Computed values

r²SCAN ΔSCF on r²SCAN+rVV10 geometries run on clean Mo(110) surface, surface Mo atom (bonded to 10 Mo, and to 2 Cl of the adsorbate; 0.1 Å above the adsorbate-free surface's top heavy atom) beside the adsorbed product of the step MoCl4* → MoCl3* + Cl* (earlier: MoCl5 dissociates at its bond to Cl), surface coverage 0.89 nm⁻² (remark: its lab check passed, but had no case like this; the product may have lower forms) finished: Mo 3d5/2 binding energy (referenced to the Fermi level, calibrated to one measured line) = 227.85 eV, Mo 3d5/2 chemical shift referenced to the substrate's own Mo 3d5/2 line = -0.04 eV, Mo 3d5/2 CLS in the initial-state approximation, relative to the substrate peak = 0.18 eV, final-state component of the Mo 3d5/2 CLS (referenced to the substrate line) = -0.22 eV